Calculated properties

crystal	symmetry	functional	remark	formation energy referenced to the Fm-3m phases of Li3Sb and Na3Sb [meV atom⁻¹]
LiNa2Sb	Fm-3m	DFT-LDA	doubtful: it includes the strain energy of another functional's geometry	110.2